## Y<sub>3</sub>Sc<sub>3</sub>RhPbSi (space group No. 174)
MS2 results
remark: doubtful: the average over energy may be far from the value at the Fermi level itself, and can even change the other way
near-Fermi-level density of states (DOS, window half-width ≈ 0.2 eV): 1.016 states/eV per atom

## TiVCSi (space group No. 164), -2.4% uniaxial deformation along [0001]
DFT (PBEsol) results
near-Fermi-level density of states (DOS, window half-width ≈ 0.2 eV): 0.421 states/eV per atom
strain energy E<sub>s</sub>: 5.943 meV atom⁻¹
applied uniaxial stress (σ > 0 for tension): -6.963 GPa

## Mg<sub>4</sub>PdZn<sub>2</sub> (space group No. 166)
HISS results
near-Fermi-level density of states (DOS, window half-width ≈ 0.2 eV): 0.257 states/eV per atom

## La<sub>2</sub>RhPdB<sub>2</sub>N<sub>2</sub> (space group No. 115)
BLYP results
near-Fermi-level density of states (DOS, window half-width ≈ 0.2 eV): 0.331 states/eV per atom

## TaMo2Se4Te2 (space group P3m1)
rev-vdW-DF2 results
near-Fermi-level density of states (DOS, window half-width ≈ 0.2 eV): 0.529 states/eV per atom

## 1T-tantalum disulphide
LAK results
near-Fermi-level density of states (DOS, window half-width ≈ 0.2 eV): 0.487 states/eV per atom
mean Fermi speed: 5.496 10⁵ m/s

## V<sub>5</sub>Ru<sub>3</sub> (space group No. 123)
rVV10 results
near-Fermi-level density of states (DOS, window half-width ≈ 0.2 eV): 1.150 states/eV per atom

## 2H-niobium(IV) sulfide (space group No. 194), +0.75% uniaxial deformation along [1-100]
rSCAN results
near-Fermi-level density of states (DOS, window half-width ≈ 0.2 eV): 0.898 states/eV per atom

## Sn<sub>3</sub>Se<sub>4</sub> (space group No. 12), under biaxial strain of -3% in the (001) plane
DFT (r2SCAN) results
near-Fermi-level density of states (DOS, window half-width ≈ 0.2 eV): 0.345 states/eV per atom
strain energy E<sub>s</sub>: 10.50 meV atom⁻¹
half-trace of the in-plane stress tensor (compression negative): -1.880 GPa

## BaMgAg (space group P4/nmm)
sX-LDA results
near-Fermi-level density of states (DOS, window half-width ≈ 0.2 eV): 0.716 states/eV per atom

## L12 ZrAl3 (space group Pm-3m)
DFT (r2SCAN) results
near-Fermi-level density of states (DOS, window half-width ≈ 0.2 eV): 0.435 states/eV per atom
polycrystalline shear modulus in the Voigt-Reuss-Hill approximation: 74.65 GPa
VRH-averaged elastic modulus E: 183.1 GPa
stiffness matrix element C11: 197.4 GPa
stiffness matrix element C12: 68.68 GPa
stiffness matrix element C44: 82.40 GPa
measured: ZrAl3 (phase not stated): Young's modulus 196 GPa (phase of the measured sample not explicitly stated)

## U<sub>2</sub>NBiS<sub>2</sub> (space group No. 115)
rVV10 results
near-Fermi-level density of states (DOS, window half-width ≈ 0.2 eV): 1.547 states/eV per atom
spin polarization ratio near the Fermi energy: 77.82 %
largest local spin magnetic moment μ<sub>spin</sub>: 2.211 μ_B